First-principles data

the (010) Al5As2P3 surface (Cm) (3.9 Å slab) was studied in mBEEF, where its E_vac − E_VBM equals 6.35 eV.
Within HSE06+D3(BJ), a 2D form of Sb2Sc2Se3Te3 (Cm) (2 ML) (remark: doubtful) is found to have an E_vac − E_VBM of 4.35 eV.
The (001) surface of CsKO (C2/m) (13.5 Å film) was studied in HSE, where its E_vac − E_VBM equals 2.42 eV.
Within GGA-PBEsol, the (0001) surface of Mg3Bi2 (R-3c) (11.5 Å film) is found to have an E_vac − E_VBM of 5.13 eV.
The (11-20) surface of Ba2AuO2I (R-3m) (10.8 Å film) was studied in rev-vdW-DF2, where its E_vac − E_VBM equals 4.08 eV.
the (010) BaCuScTe3 surface (P2_1/m) (8.5 Å slab) was studied in r²SCAN, where its E_vac − E_VBM equals 4.82 eV.
Within HSE, the (11-20) GdKS2 surface (R-3m) (6.1 Å slab) is found to have an E_vac − E_VBM of 4.70 eV.
the (11-20) As4HgIn4Se surface (R3m) (8.6 Å slab) was studied in AM05, where its E_vac − E_VBM equals 5.01 eV.
the (110) Ba2O7Ta2 surface (C2/m) (18.6 Å slab) was studied in LDA, where its E_vac − E_VBM equals 6.37 eV.
Within HSE, the (010) β-YF3-type F3Gd surface (3.5 Å slab) is found to have an E_vac − E_VBM of 10.73 eV.
the (010) O2Zr surface (C2/m) (11.8 Å slab) was studied in r2SCAN+D3(BJ)-ATM, where its E_vac − E_VBM equals 6.71 eV.
Within HSE, the (010) BeCdSe2 surface (Pmc2_1) (20.9 Å slab) is found to have an E_vac − E_VBM of 5.92 eV.